DFT results

Formula & Space group & System & Functional & Isotropic ¹⁷O hyperfine coupling a [MHz] & Axial ¹⁷O hyperfine coupling b (A∥ = a + 2b) [MHz] & Quadrupole coupling eQVzz/h of ¹⁷O [MHz] & Field-gradient asymmetry η & Net spin on the atom (in its Voronoi cell) [electrons] & Net s spin on the atom (in its PAW sphere) [electrons] \\
\hline
wurtzite ZnO & P63mc & In on Zn's site next to a vacancy of Zn, charge +1, spin 1, about Cs symmetry, nucleus: O with 4 Zn at 1.95 to 1.98 Å, 3.01 Å from the atom with the most spin, mean of 2 alike & HSE06 hybrid DFT & -2.22 & -3.08 & -0.59 & 0.66 & 0.033 & 0.001 \\